DFT results

Task: estimate the PBE0-D3(BJ)//ωB97X-D3(BJ) result for gaseous MeOCH2CH2OMe (name: 1,2-dimethoxyethane).
Answer: VIE 9.33 eV and adiabatic ionization potential 8.65 eV